DFT results

initially clean Cu(111) after adsorption of 4.6 F atoms per nm², 0.66 nm² surface cell by r²SCAN+rVV10 (remark: from a provisional projection) → mean ICOHP of the intact back bonds to Cu before the modification (surface Cu bonded to 1 F of the added atoms) -0.86 eV, mean ICOHP of the intact back bonds to Cu after the modification (surface Cu bonded to 1 F of the added atoms) -0.79 eV